DFT results

Formula  Symmetry  Case  Theory  Remark  Result
AlSc  No. 221  unsupported nanowire of diameter 1 nm with its axis along [111], made, 24 atoms/cell, cell formula Al12Sc12  DFT-r2SCAN  not checked against measurements; partly reconstructed from the ideal cut; magnetic here, unlike the bulk, perhaps spuriously  excess energy with respect to bulk at 0 K 0.698 eV/atom; excess energy per unit nominal surface area at 0 K 1.46 J m-2
Al3Ni2  No. 164  unsupported nanowire of diameter 0.42 nm with its axis along [0001], made, 5 atoms/cell, cell formula Al3Ni2  PBEsol on rescaled r2SCAN geometries  not checked against measurements; run without spin, though it may be magnetic  excess energy with respect to bulk at 0 K 1.693 eV/atom; excess energy per unit nominal surface area at 0 K 2.11 J m-2
Ti (titanium)  No. 194  unsupported (10-11) film with a thickness of 0.67 nm, made, 6 atomic layers thick, outermost Ti layer on each side 0.37 Å from the subsurface layer before relaxation  PBEsol on rescaled r2SCAN geometries  not checked against measurements  excess energy with respect to bulk at 0 K 0.674 eV/atom; excess energy per unit nominal surface area at 0 K 2.14 J m-2
Ru2Si  No. 62  unsupported nanowire of diameter 0.79 nm with its axis along [010], made, 15 atoms/cell, cell formula Ru10Si5  RPBE on rescaled r2SCAN geometries  not checked against measurements  excess energy with respect to bulk at 0 K 1.009 eV/atom; excess energy per unit nominal surface area at 0 K 2.39 J m-2
ZrN  Fm-3m  free-standing 1.78 nm thick (110) film, 11 atomic layers  PBEsol on rescaled r2SCAN geometries  not checked against measurements  excess energy with respect to bulk at 0 K 0.245 eV/atom; excess energy per unit nominal surface area at 0 K 2.95 J m-2
TaN (tantalum nitride)  No. 225  unsupported nanowire of diameter 1.02 nm with its axis along [110], made, 24 atoms/cell, cell formula Ta12N12  DFT-r2SCAN  not checked against measurements; magnetic here, unlike the bulk, perhaps spuriously  excess energy with respect to bulk at 0 K 0.409 eV/atom; excess energy per unit nominal surface area at 0 K 1.57 J m-2
Pt2Al3  P-3m1  free-standing 0.21 nm thick (01-12) film, 3 atomic layers  PBEsol on rescaled r2SCAN geometries  not checked against measurements  excess energy with respect to bulk at 0 K 1.472 eV/atom; excess energy per unit nominal surface area at 0 K 1.57 J m-2
OsAl  Pm-3m  free-standing 1.21 nm diameter [110] nanowire, 36 atoms per repeat, as Al18Os18  RPBE on rescaled r2SCAN geometries  not checked against measurements  excess energy with respect to bulk at 0 K 0.726 eV/atom; excess energy per unit nominal surface area at 0 K 2.55 J m-2
PtSi (platinum silicide)  No. 62  unsupported (010) film with a thickness of 1.45 nm, made, 8-atomic-layer-thick film  PBEsol on rescaled r2SCAN geometries  not checked against measurements  excess energy with respect to bulk at 0 K 0.219 eV/atom; excess energy per unit nominal surface area at 0 K 1.69 J m-2
Pt2Si (diplatinum silicide)  No. 139  unsupported nanowire of diameter 0.46 nm with its axis along [110], made, 6 atoms/cell, cell formula Pt4Si2  RPBE on rescaled r2SCAN geometries  not checked against measurements; partly reconstructed from the ideal cut  excess energy with respect to bulk at 0 K 1.033 eV/atom; excess energy per unit nominal surface area at 0 K 1.20 J m-2
ZrSi2 (zirconium disilicide)  No. 63  unsupported (010) film with a thickness of 2.48 nm, made, 16 atomic layers, Si termination top and bottom, bulk-truncated d12(Si–Zr) = 2.14 Å  PBEsol on rescaled r2SCAN geometries  not checked against measurements  per-atom excess energy E_exc vs. bulk (0 K, extra atoms vs. diamond Si) 0.157 eV/atom; surface energy per nominal area at 0 K (excess atoms referenced to diamond-cubic Si) 1.89 J m-2
Nb (niobium)  No. 229  unsupported nanowire of diameter 1.54 nm with its axis along [110], made, 48-atom repeat unit  RPBE on rescaled r2SCAN geometries  not checked against measurements  excess energy with respect to bulk at 0 K 0.646 eV/atom; excess energy per unit nominal surface area at 0 K 2.15 J m-2
Al3Zr  I4/mmm  free-standing 0.48 nm diameter [110] nanowire, D023 structure, 6 atoms per repeat, as Al4Zr2  RPBE on rescaled r2SCAN geometries  not checked against measurements  per-atom excess energy E_exc vs. bulk (0 K, extra atoms vs. Zr metal) 1.493 eV/atom; 0 K surface excess energy per nominal area with a metallic Zr reservoir for off-stoichiometric atoms 1.64 J m-2
IrAl3  No. 194  unsupported (11-20) film with a thickness of 0.64 nm, made, 3-atomic-layer-thick film  RPBE on rescaled r2SCAN geometries  not checked against measurements  excess energy with respect to bulk at 0 K 0.364 eV/atom; excess energy per unit nominal surface area at 0 K 1.19 J m-2
ScAl2  No. 227  unsupported (110) film with a thickness of 0.36 nm, made, 3 atomic planes, top and bottom surfaces terminated by aluminum  PBEsol on rescaled r2SCAN geometries  not checked against measurements  per-atom excess energy E_exc vs. bulk (0 K, extra atoms vs. Al metal) 0.960 eV/atom; 0 K surface excess energy per nominal area with a metallic Al reservoir for off-stoichiometric atoms 1.53 J m-2
Pd2Si  P-62m  free-standing 1.68 nm thick (10-10) film, 21 atomic layers, both faces Pd-terminated and cut 0.34 Å above the next Si layer  RPBE on rescaled r2SCAN geometries  not checked against measurements  excess energy with respect to bulk at 0 K 0.126 eV/atom; excess energy per unit nominal surface area at 0 K 1.17 J m-2
TiSi (titanium monosilicide)  No. 62  unsupported nanowire of diameter 1.36 nm with its axis along [010], made, 36 atoms/cell, cell formula Ti18Si18  RPBE on rescaled r2SCAN geometries  not checked against measurements  excess energy with respect to bulk at 0 K 0.559 eV/atom; excess energy per unit nominal surface area at 0 K 2.03 J m-2
HfN (hafnium nitride)  No. 225  unsupported (100) film with a thickness of 1.8 nm, made, 8-atomic-layer-thick film  PBEsol on rescaled r2SCAN geometries  not checked against measurements  excess energy with respect to bulk at 0 K 0.134 eV/atom; excess energy per unit nominal surface area at 0 K 1.71 J m-2